## ordered CdTe0.2S0.8 [I-4]
HSE results
calculated least direct gap: 1.91 eV
calculated band gap with spin-orbit coupling: 1.79 eV
measured: CdTe0.2S0.8 (alloy, wurtzite, P63mc): optical gap = 2.0 eV (film, direct allowed transition, optical transmission)